Crystal & Symmetry & System & Method & Result \\
\hline
NbVO4 & Cmmm & 1 + 1 superlattice & LDA & computed band gap Eg 0.00 eV \\
In2AlGaO6 & R3, no. 146 & - & MACE-MPA-0 (machine-learned potential) & second-order elastic constant C44 72.90 GPa; Poisson's ratio from the Hill-averaged bulk and shear moduli 0.291; vL (polycrystal) 6.582 km s⁻¹; transverse sound velocity vt of the polycrystalline aggregate 3.571 km s⁻¹; Debye characteristic temperature from elastic data 533.4 K \\